Calculated properties

At the r²SCAN level, an O atom (bonded to 3 In and 1 Zn; 2.98 Å from the defect) at an O vacancy holding two H (charge +2; as one H on metal and a hydroxyl; the missing O was bonded to 1 In, 1 Ga and 1 Zn; nearest metals Ga at 1.8 Å, In at 2.4 Å, Zn at 2.5 Å, Zn at 3.0 Å and Ga at 3.6 Å) in amorphous InGaZnO4 (remark: such values missed their lab check; a learned potential made the glass) shows a ¹⁷O quadrupolar coupling constant C_Q of -3.43 MHz and an asymmetry parameter η of the electric field gradient tensor of 0.66.